Q: What does hybrid DFT (HSE06) give for zinc-blende ZnSe?
A: The calculated energy gap is 2.44 eV.
Experiment gives it a band gap of 2.8 eV (cubic).

Q: What does GW (G0W0 from HSE06) give for KB3S5 (P1)?
A: The calculated energy gap is 4.69 eV.

Task: estimate the WC result for B19 VPt (ε = +4.5% along [001], all other strain components zero).
Answer: calculated energy gap 0.00 eV

Q: What does hybrid DFT (HSE06) give for Ag2MnPbTe4 (I-42m) (on the lattice of Ag2HgPbTe4)?
A: The calculated energy gap is 0.00 eV.

Task: estimate the hybrid DFT (HSE06) result for RbK2H2F (#139).
Answer: calculated energy gap 4.88 eV

Task: estimate the DFT (PBEsol) result for Cs3TaO8 (#121).
Answer: calculated energy gap 3.20 eV

Task: estimate the DFT (r2SCAN) result for MAX-phase Mo2GaC (biaxially strained by +2% in the (0001) plane).
Answer: calculated energy gap 0.00 eV
Experiment gives unstrained Mo2GaC (MAX phase, P63/mmc) a band gap of 0 eV (a metal, no gap).

Q: What does hybrid DFT (HSE06) give for AgHg2InTe4 (#121)?
A: The calculated energy gap is 0.45 eV.